{"formula": "GeSiC", "sg": "C2/m", "case": "Ga_Si center, 25% Ga doping", "xc": "PBE", "average DOS within approximately ±0.4 eV of the Fermi level [states/eV per atom]": 0.083}
{"formula": "2H-AlN", "case": "neutral Al_i center, calculated in a cell of 36 atoms", "xc": "r2SCAN+D3(BJ)", "remark": "doubtful", "total spin moment per cell [μB]": 1}